Simulation summary

According to r2SCAN meta-GGA, ScRuB4 (space group Cmmm) has an interband imaginary permittivity ε″ at 3 eV of 17 and an interband imaginary permittivity ε″ at 5 eV of 9.6.
At the r2SCAN meta-GGA level, K2SrOsO5 (space group Immm) shows an electric field gradient (EFG) V_zz at potassium nuclei of -3.48 ×10²¹ V/m², a K quadrupolar asymmetry parameter η_Q of 0.19, an absolute value of the nuclear quadrupole coupling constant of potassium of 5.08 MHz, a highest nuclear quadrupole resonance frequency of potassium of 2.56 MHz, an electric field gradient (EFG) V_zz at strontium nuclei of 5.51 ×10²¹ V/m² and a Sr quadrupolar asymmetry parameter η_Q of 0.51.